Computed values

RhCr₈ (101) in I4/mmm by DFT (r2SCAN) → surface energy 2.4 J/m2
hexagonal GaYO₃ in P6₃cm by hybrid DFT (HSE06) → calculated least direct gap 4.77 eV, density 5.60 g/cm³, energy above competing phases 34 meV/atom